Computed values

HSE06 hybrid DFT predicts that the (101̄0) face of BaCu₄As₂ (R3̄m) (thickness t = 4.8 Å) has a DOS within ~0.2 eV of EF of 0.439 states/eV per atom.